Calculated properties

[hybrid DFT (HSE06)] CaCuZn2 in R3m: theoretical band gap = 0.00 eV
[DFT (PBEsol)] AuNiHf2 in P4mm, on the lattice of Ti2NiAu: resistivity from phonons at 300 K (in the basal plane) = 12.04 μΩ cm, resistivity from phonons at 300 K (along c) = 13.80 μΩ cm, electron-phonon coupling constant λ = 0.240, electrons' mean free path at 300 K = 10.37 nm